Pd$_3$Ni, (0001) film, ~9 Å thick, outermost Pd replaced by Co by SOGGA => work function 4.9 eV
W$_4$Mo$_3$ (No. 160), (11-20) slab, 8.9-Å-thick slab by DFT-HSE06 => computed band gap 0.0 eV
SnGe$_3$ (No. 166), Ge-site Al (site 3 of 3), x_Al = 16.7% by revTPSS => density of states within about 0.4 eV of the Fermi level 0.204 states/eV per atom
EuZn$_2$Sn$_2$ (No. 129), (100) slab, 6.8-Å-thick slab by DFT-PBEsol => work function 4.1 eV
SrCa2Zn2 (I4/mmm) by DFT-PBEsol => density of states within about 0.4 eV of the Fermi level 0.963 states/eV per atom
Zr$_3$Pd$_3$PtAs$_4$ (No. 8) by PET-MAD-S 1.6 (machine-learned potential) => formation energy -0.8 eV/atom
Pb$_2$HfTiO$_6$ (No. 8), neutral missing Pb atom (site 1 of 2), periodic cell with 30 atoms by HLE17 => computed widest gap near the Fermi level 2.774 eV, computed gap between filled and empty levels 0.000 eV
Fe$_3$As (No. 194), (0001) slab, 8.4-Å-thick slab by r²SCAN+rVV10 => net magnetic moment 2.1 μB/atom
TaWReS$_6$ (No. 8), sheet, 2-layer by HSE12s+SOC => computed band gap 1.3 eV
Ba$_2$Ga$_3$Si (No. 69), neutral missing Ga atom (site 1 of 2), periodic cell with 24 atoms by SCAN+rVV10 => density of states within about 0.4 eV of the Fermi level 0.536 states/eV per atom
NaCd$_4$As$_3$ (No. 166), (11-20) slab, 4.4-Å-thick slab by DFT-r2SCAN => surface energy 0.5 J/m2
FeCoAl (No. 156), neutral missing Co atom (14-fold site), 36-atom supercell, elemental reference states by DFT-PBEsol => formation energy 1.6 eV
Mg5In4Al (P4/mmm), (110) surface, 6.8 Å film by DFT-r2SCAN => surface energy 0.7 J/m2
Mg6ZnGa (Amm2), neutral Mg vacancy (site 2 of 4), 32-atom cell, from the pure elements by MS0 (remark: doubtful: it includes the strain energy of another functional's geometry) => formation energy 0.5 eV
SnO (tin monoxide) (No. 31) by r²SCAN+rVV10 => shear modulus (Hill average) 15.53 GPa, Young's modulus (Hill average) 37.58 GPa, Poisson's ratio (Hill average) 0.210
Ta4Mo3 (R-3m) by AM05 => density of states within about 0.4 eV of the Fermi level 0.796 states/eV per atom
YLuO$_3$ (No. 161) by SevenNet-0+D3(BJ) (machine-learned potential) => shear modulus (Hill average) 63.22 GPa, Young's modulus (Hill average) 166.0 GPa, elastic constant C11 264.6 GPa, elastic constant C12 138.0 GPa, elastic constant C13 101.7 GPa, elastic constant C33 170.6 GPa
Sc$_2$AsPS$_8$ (No. 1) by vdW-DF2 => volume 24 Å³/atom
tetradymite-type Sb$_2$SeTe$_2$, Sb-site Au, on 1 of 14 sublattice sites by DFT (LDA) (remark: doubtful: it includes the strain energy of another functional's geometry) => substitution energy 1.3 eV
PbSn$_2$S$_3$ (No. 164), (11-20) slab, 8.2-Å-thick slab by DFT (LDA) => ionization energy 4.7 eV
Mn$_2$B (dimanganese boride) (No. 140), (100) slab, 7.5-Å-thick slab by DFT (LDA) (remark: doubtful) => net magnetic moment 0.4 μB/atom
Cu$_2$CdSnS$_3$Se (No. 8), Sn-site Al, on 1 of 4 sublattice sites by DFT-PBEsol => computed gap between filled and empty levels 0.000 eV
β-mercury sulfide, Hg-site Co, on 1 of 16 sublattice sites by r²SCAN+rVV10 => substitution energy -0.5 eV
Ba$_2$Pd$_3$AgIn$_4$ (No. 21), neutral missing Ba atom, 30-atom supercell, elemental reference states by SevenNet-l3i5 (machine-learned potential) (remark: doubtful: it relaxed to a cell whose proportions differ from the given one's by over 8%) => formation energy 2.4 eV
TlMnCl$_3$ (thallium manganese chloride) (No. 62), (001) slab, 21.7-Å-thick slab by DFT-r2SCAN => electron affinity 3.3 eV
Nb$_5$Mo (No. 65), (010) slab, 20.5-Å-thick slab by LDA (VWN) => density of states within about 0.2 eV of the Fermi level 1.145 states/eV per atom
GdAl$_2$Si$_2$ (No. 164), (11-20) slab, 6.3-Å-thick slab by DFT-HSE06 => work function 4.0 eV
Ru$_4$GeSi$_3$ (No. 123), (110) slab, 10.4-Å-thick slab by DFT-PBEsol => work function 4.9 eV
CdZnGeO$_4$ (No. 8), O-site N (site 4 of 8), x_N = 6.25% by DFT-r2SCAN => computed widest gap near the Fermi level 0.692 eV, computed gap between filled and empty levels 0.692 eV
TaPd7 (C2/m), neutral Pd vacancy (next to 10 Pd and 2 Ta), 32-atom cell, Pd-rich by DFT-r2SCAN => formation energy 1.9 eV
Ta2NbW4 (Cm) by DFT-r2SCAN => lattice constant a 4.572 Å, lattice constant b 3.204 Å, lattice constant c 16.10 Å
V4Co3Ru (Im-3m) by HSEsol => net magnetic moment 0.9 μB/atom